Computed values

| Crystal | Case | Functional | Remark | Result |
|---|---|---|---|---|
| reaction Mo(Cp)* + H* → Mo* + CpH* on Mo/Si-terminated tetragonal MoSi2(110) | - | optB88-vdW//rev-vdW-DF2 | this method puts whole depositions too far uphill | reaction energy relative to isolated adsorbed species, without coadsorbate interactions 1.38 eV |
| the reaction Ru(EtCp)2* → Ru(cyclo[C(CH2CH2)CHCHCHCH])(EtCp)* + H* on Ru(10-11) | - | RPBE//rev-vdW-DF2 | this method puts whole depositions too far uphill | reaction energy relative to isolated adsorbed species, without coadsorbate interactions -1.51 eV |
| Mo (110), bare | reaction EtSH → C2H5S* + H* (EtSH = ethanethiol), 1.12 nm² supercell | rev-vdW-DF2//r2SCAN+rVV10 | not checked against measurements | E(adsorbed products) − E(separated reactants) -3.34 eV |
| breakdown of CHCCHCC already adsorbed on Al/Co-terminated CoAl(110) into CHCC* and CHC* | - | optB88-vdW//rev-vdW-DF2 | not checked against measurements | reaction energy relative to isolated adsorbed species, without coadsorbate interactions 0.79 eV |